First-principles data

An O atom (bonded to 2 Ga and 1 Zn; 2.63 Å from the defect) at an O vacancy holding one H (charge +1; as H on metal; the missing O was bonded to 2 Ga and 1 Zn; nearest metals Ga at 1.7 Å, Zn at 1.9 Å, Ga at 2.1 Å, Ga at 2.9 Å and In at 3.5 Å) in a-In–Ga–Zn–O with cation ratio In:Ga:Zn = 1:3:2 was studied in DFT (r2SCAN) (remark: such values missed their lab check; a learned potential made the glass), where its quadrupole coupling C_Q of ¹⁷O equals 4.65 MHz and its field-gradient asymmetry η equals 0.67.
An O atom (bonded to 1 Ga and 2 Zn; 3.05 Å from the defect) at an O vacancy holding one H (charge -1; as H on metal; the missing O was bonded to 2 Ga and 2 Zn; nearest metals Ga at 1.3 Å, Zn at 1.8 Å, Zn at 2.1 Å, Zn at 3.2 Å and Zn at 3.4 Å) in a-Ga-Zn-O (cation ratio Ga:Zn = 1:1) was studied in DFT (r2SCAN) (remark: such values missed their lab check; a learned potential made the glass; metals trap two of the electrons, and in HSE06 such forms are almost never as stable as charge +1), where its quadrupole coupling C_Q of ¹⁷O equals 4.69 MHz and its field-gradient asymmetry η equals 0.51.
An O atom (bonded to 2 Ga and 1 Zn; 2.91 Å from the defect) (the higher in coupling of 2 such) at an O vacancy holding one H (charge -1; as H on metal; the missing O was bonded to 1 Ga and 2 Zn; nearest metals Ga at 1.6 Å, Zn at 2.4 Å, Zn at 2.8 Å, Zn at 3.3 Å and Ga at 3.3 Å) in InGaZnO4 (amorphous, low density, 5.53 g/cm³) was studied in LAK on r2SCAN geometries (remark: such values missed their lab check; a learned potential made the glass; metals trap two of the electrons, and in HSE06 such forms are almost never as stable as charge +1), where its quadrupole coupling C_Q of ¹⁷O equals 4.84 MHz.
An O atom (bonded to 3 In; 2.75 Å from the defect) at interstitial H (charge +1; as a hydroxyl; nearest metals In at 2.4 Å, In at 2.5 Å, In at 2.6 Å, In at 2.8 Å and In at 3.3 Å) in a-In-Zn-O (cation ratio In:Zn = 5:1) was studied in DFT (r2SCAN) (remark: such values missed their lab check; a learned potential made the glass), where its quadrupole coupling C_Q of ¹⁷O equals 5.29 MHz and its field-gradient asymmetry η equals 0.33.
Within HSE06 on r2SCAN geometries, an O atom (bonded to 2 In and 1 Ga; 3.17 Å from the defect) at an O vacancy (charge 0; the missing O was bonded to 3 In and 1 Ga; nearest metals Ga at 1.8 Å, In at 1.8 Å, In at 2.2 Å, In at 2.5 Å and Ga at 3.3 Å) in amorphous In-Ga oxide (In:Ga = 1:1) (remark: such values missed their lab check; a learned potential made the glass) is found to have a quadrupole coupling C_Q of ¹⁷O of 5.68 MHz.
Within HSE06 on r2SCAN geometries, an O atom (bonded to 1 In and 2 Ga; 3.03 Å from the defect) at an O vacancy holding one H (charge -1; as H on metal; the missing O was bonded to 2 Ga and 1 Zn; nearest metals Ga at 1.6 Å, Zn at 2.0 Å, In at 3.0 Å, Zn at 3.2 Å and Zn at 3.4 Å) in a-In–Ga–Zn–O with cation ratio In:Ga:Zn = 1:1:2 (remark: such values missed their lab check; a learned potential made the glass; it may ionize in a larger cell; metals trap two of the electrons, and in HSE06 such forms are almost never as stable as charge +1; includes a lasting rearrangement of the glass) is found to have a quadrupole coupling C_Q of ¹⁷O of 5.93 MHz.
Within HSE06 on r2SCAN geometries, an O atom (bonded to 1 In and 2 Ga; 3.90 Å from the defect) at an O vacancy holding one H (charge -1; as H on metal; the missing O was bonded to 2 In and 1 Ga; nearest metals Ga at 1.5 Å, In at 2.0 Å, In at 2.4 Å, Ga at 3.0 Å and Ga at 3.4 Å) in a-In-Ga-O (cation ratio In:Ga = 1:2) (remark: such values missed their lab check; a learned potential made the glass; metals trap two of the electrons, and in HSE06 such forms are almost never as stable as charge +1) is found to have a quadrupole coupling C_Q of ¹⁷O of 5.17 MHz.
Within LAK on r2SCAN geometries, an O atom (bonded to 1 In and 2 Ga; 2.95 Å from the defect) at interstitial H (charge -1; as H on metal; nearest metals Ga at 1.6 Å, Ga at 2.9 Å, Ga at 3.1 Å, In at 3.2 Å and In at 3.2 Å) in amorphous In-Ga-Zn oxide (In:Ga:Zn = 1:4:1) (remark: such values missed their lab check; a learned potential made the glass; usually not the lowest form at this charge; includes a lasting rearrangement of the glass) is found to have a quadrupole coupling C_Q of ¹⁷O of 5.84 MHz.
Within DFT (r2SCAN), an O atom (bonded to 2 Ga and 1 Zn; 3.37 Å from the defect) at interstitial H (charge -1; as a hydroxyl; nearest metals Ga at 2.4 Å, Zn at 2.4 Å, Ga at 2.7 Å, Ga at 2.9 Å and Ga at 2.9 Å) in a-Ga-Zn-O (cation ratio Ga:Zn = 2:1) (remark: such values missed their lab check; a learned potential made the glass; metals trap two of the electrons, and in HSE06 such forms are almost never as stable as charge +1; includes a lasting rearrangement of the glass) is found to have a quadrupole coupling C_Q of ¹⁷O of 5.88 MHz and a field-gradient asymmetry η of 0.29.
Within DFT (r2SCAN), an O atom (bonded to 2 In and 1 Ga; 2.00 Å from the defect) at interstitial H (charge +1; as a hydroxyl; nearest metals In at 2.6 Å, Ga at 2.6 Å, In at 2.8 Å, In at 3.1 Å and In at 3.1 Å) in a-In–Ga–Zn–O with cation ratio In:Ga:Zn = 3:2:1 (remark: such values missed their lab check; a learned potential made the glass; includes a lasting rearrangement of the glass) is found to have a quadrupole coupling C_Q of ¹⁷O of 4.65 MHz and a field-gradient asymmetry η of 0.23.
Within HSE06 on r2SCAN geometries, an O atom (bonded to 3 In and 1 Zn; 3.83 Å from the defect) at an O vacancy (charge +2; the missing O was bonded to 2 In and 1 Ga; nearest metals In at 2.3 Å, In at 2.4 Å, Ga at 2.6 Å, Zn at 3.4 Å and Ga at 3.5 Å) in amorphous In-Ga-Zn oxide (In:Ga:Zn = 3:1:2) (remark: such values missed their lab check; a learned potential made the glass) is found to have a quadrupole coupling C_Q of ¹⁷O of 1.23 MHz.
An O atom (bonded to 2 In and 1 Ga; 3.58 Å from the defect) at interstitial H (charge -1; as a hydroxyl; nearest metals Ga at 2.4 Å, In at 2.4 Å, Ga at 2.4 Å, In at 2.7 Å and Ga at 2.7 Å) in a-In-Ga-O (cation ratio In:Ga = 2:1) was studied in DFT (r2SCAN) (remark: such values missed their lab check; a learned potential made the glass; the structure isn't a minimum in HSE06; metals trap two of the electrons, and in HSE06 such forms are almost never as stable as charge +1), where its quadrupole coupling C_Q of ¹⁷O equals 4.37 MHz and its field-gradient asymmetry η equals 0.64.
Within HSE06 on r2SCAN geometries, an O atom (bonded to 1 In and 2 Ga; 2.93 Å from the defect) at interstitial H (charge -1; as H on metal; nearest metals Ga at 1.6 Å, In at 2.7 Å, Zn at 2.8 Å, In at 3.1 Å and Ga at 3.5 Å) in a-In–Ga–Zn–O with cation ratio In:Ga:Zn = 2:2:1 (remark: such values missed their lab check; a learned potential made the glass; usually not the lowest form at this charge; includes a lasting rearrangement of the glass) is found to have a quadrupole coupling C_Q of ¹⁷O of 4.30 MHz.
Within HSE06 on r2SCAN geometries, an O atom (bonded to 1 In and 2 Ga at 1.82 to 2.24 Å) in a-In–Ga–Zn–O with cation ratio In:Ga:Zn = 4:2:3 (non-defective cell, melt-quench realization 4) (remark: such values missed their lab check; a learned potential made the glass) is found to have a quadrupole coupling C_Q of ¹⁷O of 5.36 MHz.
Within DFT (r2SCAN), an O atom (bonded to 2 In and 2 Zn; 3.24 Å from the defect) at an O vacancy holding one H (charge +1; as H on metal; the missing O was bonded to 1 In, 2 Ga and 1 Zn; nearest metals Ga at 1.8 Å, Zn at 2.0 Å, Ga at 2.3 Å, In at 2.6 Å and In at 3.3 Å) in a-In–Ga–Zn–O with cation ratio In:Ga:Zn = 2:1:3 (remark: such values missed their lab check; a learned potential made the glass) is found to have a quadrupole coupling C_Q of ¹⁷O of -1.83 MHz and a field-gradient asymmetry η of 0.30.
An O atom (bonded to 1 In and 3 Zn; 2.93 Å from the defect) at an O vacancy holding one H (charge +1; as H on metal; the missing O was bonded to 4 Zn; nearest metals Zn at 2.1 Å, Zn at 2.3 Å, Zn at 2.4 Å, Zn at 2.6 Å and Zn at 3.3 Å) in amorphous In-Ga-Zn oxide (In:Ga:Zn = 1:1:4) was studied in DFT (r2SCAN) (remark: such values missed their lab check; a learned potential made the glass; includes a lasting rearrangement of the glass; the sign means little, as η is near 1), where its quadrupole coupling C_Q of ¹⁷O equals -1.48 MHz and its field-gradient asymmetry η equals 0.99.
An O atom (bonded to 3 Ga; 2.30 Å from the defect) at an O vacancy (charge 0; the missing O was bonded to 4 Ga; nearest metals Ga at 1.5 Å, Ga at 1.8 Å, Ga at 2.3 Å, Ga at 2.3 Å and Ga at 3.4 Å) in amorphous Ga2O3 (a-Ga2O3) was studied in LAK on r2SCAN geometries (remark: such values missed their lab check; a learned potential made the glass; the sign means little, as η is near 1), where its quadrupole coupling C_Q of ¹⁷O equals -5.02 MHz.
Within LAK on r2SCAN geometries, an O atom (bonded to 4 In; 2.53 Å from the defect) at interstitial H (charge -1; as H on metal; nearest metals In at 1.9 Å, In at 2.0 Å, In at 3.2 Å, In at 3.4 Å and In at 3.5 Å) in a-In-Ga-O (cation ratio In:Ga = 3:1) (remark: such values missed their lab check; a learned potential made the glass; usually not the lowest form at this charge) is found to have a quadrupole coupling C_Q of ¹⁷O of -2.45 MHz.
An O atom (bonded to 1 Ga and 3 Zn; 3.99 Å from the defect) at an O vacancy (charge 0; the missing O was bonded to 1 In and 2 Ga; nearest metals Ga at 1.4 Å, In at 1.7 Å, Ga at 2.9 Å, Zn at 3.3 Å and Ga at 3.4 Å) in a-In–Ga–Zn–O with cation ratio In:Ga:Zn = 1:2:1 was studied in HSE06 on r2SCAN geometries (remark: such values missed their lab check; a learned potential made the glass), where its quadrupole coupling C_Q of ¹⁷O equals -3.78 MHz.
Within LAK on r2SCAN geometries, an O atom (bonded to 2 In, 1 Ga and 1 Zn; 3.40 Å from the defect) at interstitial H (charge +1; as a hydroxyl; nearest metals In at 2.6 Å, In at 2.7 Å, In at 2.7 Å, Zn at 2.8 Å and Ga at 3.2 Å) in a-In–Ga–Zn–O with cation ratio In:Ga:Zn = 2:1:1 (remark: such values missed their lab check; a learned potential made the glass) is found to have a quadrupole coupling C_Q of ¹⁷O of 1.90 MHz.
Within HSE06 on r2SCAN geometries, an O atom (bonded to 3 In and 1 Zn at 2.06 to 2.20 Å) in a-In–Ga–Zn–O with cation ratio In:Ga:Zn = 4:1:1 (non-defective cell, melt-quench realization 3) (remark: such values missed their lab check; a learned potential made the glass) is found to have a quadrupole coupling C_Q of ¹⁷O of 3.11 MHz.
An O atom (bonded to 2 In and 2 Zn at 1.94 to 2.18 Å) in a-In-Zn-O (cation ratio In:Zn = 1:3) (non-defective cell, melt-quench realization 2) was studied in DFT (r2SCAN) (remark: such values missed their lab check; a learned potential made the glass), where its quadrupole coupling C_Q of ¹⁷O equals 2.31 MHz and its field-gradient asymmetry η equals 0.16.
An O atom (bonded to 1 Ga and 3 Zn; 3.35 Å from the defect) at an O vacancy holding two H (charge 0; as two H on metals; the missing O was bonded to 2 Ga and 1 Zn; nearest metals Ga at 1.7 Å, Zn at 1.9 Å, Ga at 2.9 Å, Zn at 3.4 Å and Zn at 3.6 Å) in a-Ga-Zn-O (cation ratio Ga:Zn = 1:5) was studied in DFT (r2SCAN) (remark: such values missed their lab check; a learned potential made the glass; includes a lasting rearrangement of the glass; the sign means little, as η is near 1), where its quadrupole coupling C_Q of ¹⁷O equals 2.39 MHz and its field-gradient asymmetry η equals 0.96.
Within HSE06 on r2SCAN geometries, an O atom (bonded to 4 In; 2.65 Å from the defect) at interstitial H (charge -1; as H on metal; nearest metals In at 1.9 Å, In at 2.2 Å, In at 2.6 Å, In at 3.2 Å and In at 3.3 Å) in a-In–Ga–Zn–O with cation ratio In:Ga:Zn = 10:1:1 (remark: such values missed their lab check; a learned potential made the glass; usually not the lowest form at this charge) is found to have a quadrupole coupling C_Q of ¹⁷O of 1.33 MHz.